Calculated properties

## TlPF6 in Pa-3
r2SCAN results
density: 4.88 g/cm3
formation energy with respect to competing phases: -141 meV/atom
cohesive energy Ec: 4.05 eV/atom
measured: TlPF6 (phase not stated): density = 4.6 g/cm³ (298 K)

## GdPd2Hg in Fm-3m
r2SCAN results
density: 12.19 g/cm3
formation energy with respect to competing phases: 37 meV/atom
cohesive energy Ec: 3.84 eV/atom
total DOS at the Fermi energy: 0.50 per eV per atom

## L21 Ni2FeAl
PBEsol results
density: 7.31 g/cm3
total DOS at the Fermi energy: 0.99 per eV per atom

## orthorhombic NaRh2B2 in Fddd
r2SCAN results
density: 5.95 g/cm3
formation energy with respect to competing phases: 1 meV/atom
cohesive energy Ec: 5.20 eV/atom
total DOS at the Fermi energy: 0.22 per eV per atom

## SrPtB in P213
r2SCAN results
density: 8.74 g/cm3
cohesive energy Ec: 5.13 eV/atom
total DOS at the Fermi energy: 0.64 per eV per atom

## monoclinic Mg2BN2Cl in C2/c
r2SCAN results
density: 2.28 g/cm3
formation energy with respect to competing phases: 2 meV/atom
cohesive energy Ec: 4.80 eV/atom
measured: Mg2BN2Cl (orthorhombic): density = 2.385 g/cm³ (powder, X-ray density)

## tetragonal MgPt2Cd in P4/mmm
r2SCAN results
density: 13.45 g/cm3
cohesive energy Ec: 4.20 eV/atom
total DOS at the Fermi energy: 0.233 per eV per atom

## tetragonal Tl2AlF5 in P4/mmm
r2SCAN results
density: 6.06 g/cm3
formation energy with respect to competing phases: 8 meV/atom
cohesive energy Ec: 4.44 eV/atom

## rhombohedral Ta2CN2 in R-3m
r2SCAN+rVV10 results
density: 10.67 g/cm3
cohesive energy Ec: 7.60 eV/atom

## monoclinic copper(II) chloride (CuCl2) in Cc
r2SCAN results
density: 3.45 g/cm3
formation energy with respect to competing phases: 36 meV/atom
cohesive energy Ec: 2.88 eV/atom
measured: CuCl2 (C2/m): density = 3.386 g/cm³ (anhydrous), cohesive energy = 192.4 kcal/mol (298 K)

## monoclinic Ba2Bi2O2S3 in C2/m
r2SCAN+rVV10 results
density: 6.20 g/cm3
formation energy with respect to competing phases: -2 meV/atom
cohesive energy Ec: 4.48 eV/atom

## orthorhombic AgPdF3 in Imma
r2SCAN results
density: 6.42 g/cm3
formation energy with respect to competing phases: 4 meV/atom
cohesive energy Ec: 3.24 eV/atom

## LaInO3 in R3c
r2SCAN results
density: 7.01 g/cm3
cohesive energy Ec: 5.74 eV/atom

## triclinic silver hexathiohypodiphosphate (Ag2PS3) in P-1
r2SCAN+D4 results
density: 4.38 g/cm3

## monoclinic K2ZrS3 in P21/m
rev-vdW-DF2 results
density: 2.94 g/cm3
formation energy with respect to competing phases: -121 meV/atom

## orthorhombic NiPdPt in Pmmm
PBE results
density: 14.12 g/cm3
formation energy with respect to competing phases: 43 meV/atom
cohesive energy Ec: 4.69 eV/atom
total DOS at the Fermi energy: 1.66 per eV per atom